crystal; symmetry; theory; result
Ge3C2S2; P3, #143; r²SCAN; "cell length a 9.757 Å; cell length c 3.311 Å"
In2Al2N3As; Pm, #6; r²SCAN; "cell length a 5.608 Å; b lattice parameter 3.537 Å; cell length c 6.211 Å; cell angle beta (conventional cell) 91.45 degrees"